Calculated properties

r²SCAN+D3(BJ) gives S(Se) in 1T-titanium diselenide (substitution level 1/18) a DOS within ~0.4 eV of EF of 0.275 states/eV per atom. DFT-PBEsol predicts that Ni4GeSi3 [Pm, #6] has a DOS within ~0.4 eV of EF of 0.281 states/eV per atom.